Computed values

gaseous SnCl3(NH2), name: amidotrichlorotin; G0W0@ωB97X-D3(BJ)//ωB97X-D3(BJ) (remark: not checked against measurements); binding energy of occupied level 2 counted down from the HOMO, degenerate levels counted once 12.1 eV; binding energy of occupied level 3 counted down from the HOMO, degenerate levels counted once 12.4 eV; binding energy of occupied level 4 counted down from the HOMO, degenerate levels counted once 12.5 eV; binding energy of occupied level 5 counted down from the HOMO, degenerate levels counted once 13.9 eV; binding energy of occupied level 6 counted down from the HOMO, degenerate levels counted once 14.5 eV; binding energy of occupied level 7 counted down from the HOMO, degenerate levels counted once 17.4 eV
gaseous ZnEt(NCO), name: ethyl(isocyanato)zinc; G0W0@ωB97X-D3(BJ)//ωB97X-D3(BJ) (remark: not checked against measurements); binding energy of occupied level 2 counted down from the HOMO, degenerate levels counted once 10.6 eV; binding energy of occupied level 3 counted down from the HOMO, degenerate levels counted once 12.9 eV; binding energy of occupied level 4 counted down from the HOMO, degenerate levels counted once 13.3 eV; binding energy of occupied level 5 counted down from the HOMO, degenerate levels counted once 14.9 eV; binding energy of occupied level 6 counted down from the HOMO, degenerate levels counted once 15.1 eV; binding energy of occupied level 7 counted down from the HOMO, degenerate levels counted once 15.1 eV
gaseous MgMeCl, name: chloro(methyl)magnesium; G0W0@ωB97X-D3(BJ)//ωB97X-D3(BJ) (remark: not checked against measurements); binding energy of occupied level 2 counted down from the HOMO, degenerate levels counted once 11.4 eV; binding energy of occupied level 3 counted down from the HOMO, degenerate levels counted once 12.5 eV; binding energy of occupied level 4 counted down from the HOMO, degenerate levels counted once 13.8 eV; binding energy of occupied level 5 counted down from the HOMO, degenerate levels counted once 21.6 eV; binding energy of occupied level 6 counted down from the HOMO, degenerate levels counted once 23.8 eV
gaseous SnH3(SH), name: trihydrido(sulfanyl)tin; G0W0@ωB97X-D3(BJ)//ωB97X-D3(BJ) (remark: not checked against measurements); binding energy of occupied level 2 counted down from the HOMO, degenerate levels counted once 11.2 eV; binding energy of occupied level 3 counted down from the HOMO, degenerate levels counted once 12.2 eV; binding energy of occupied level 4 counted down from the HOMO, degenerate levels counted once 14.1 eV; binding energy of occupied level 5 counted down from the HOMO, degenerate levels counted once 17.2 eV; binding energy of occupied level 6 counted down from the HOMO, degenerate levels counted once 22.4 eV